{"compound": "P-3m1 Pd3P2S8(0001) on P63/mmc MoSe2(0001)", "method": "r2SCAN+rVV10 with HSE06 band edges", "valence band offset of Pd3P2S8 with respect to MoSe2 [eV]": -1.63, "conduction band offset of Pd3P2S8 with respect to MoSe2 [eV]": -0.513}
{"compound": "trigonal PtS2(0001) grown on trigonal MgI2(0001)", "method": "r2SCAN+rVV10 with HSE06 band edges", "valence band offset of PtS2 with respect to MgI2 [eV]": 0.832, "conduction band offset of PtS2 with respect to MgI2 [eV]": -2.11}
{"compound": "P-3m1 Mg3Sb2(0001) on P-3m1 Pd3P2S8(0001)", "method": "r2SCAN+rVV10 with HSE06 band edges", "valence band offset of Mg3Sb2 with respect to Pd3P2S8 [eV]": 2.33, "conduction band offset of Mg3Sb2 with respect to Pd3P2S8 [eV]": 0.325}
{"compound": "rhombohedral InSe(0001) grown on trigonal Mg3Sb2(01-11), fit 4", "method": "r2SCAN+rVV10 with HSE06 band edges", "valence band offset of InSe with respect to Mg3Sb2 [eV]": -0.394, "conduction band offset of InSe with respect to Mg3Sb2 [eV]": 0.212}
{"compound": "F-43m BN(110) on Cmcm MgTi2O5(001), fit 3", "method": "r2SCAN+rVV10 with HSE06 band edges", "valence band offset of BN with respect to MgTi2O5 [eV]": 1.87, "conduction band offset of BN with respect to MgTi2O5 [eV]": 3.21}
{"compound": "monoclinic InNbO4(110) grown on cubic PbSe(110)", "method": "r2SCAN+rVV10 with HSE06 band edges", "valence band offset of InNbO4 with respect to PbSe [eV]": -3.34, "conduction band offset of InNbO4 with respect to PbSe [eV]": 1.22}
{"compound": "cubic BAs(111)B grown on InSe(0001) (P63/mmc)", "method": "r2SCAN+rVV10 with HSE06 band edges", "valence band offset of BAs with respect to InSe [eV]": 0.461, "conduction band offset of BAs with respect to InSe [eV]": 1.09}
{"compound": "rhombohedral Ba3V2O8(0001) grown on rhombohedral Ba3P2O8(0001)", "method": "r2SCAN+rVV10 with HSE06 band edges", "valence band offset of Ba3V2O8 with respect to Ba3P2O8 [eV]": 0.0303, "conduction band offset of Ba3V2O8 with respect to Ba3P2O8 [eV]": -1.69}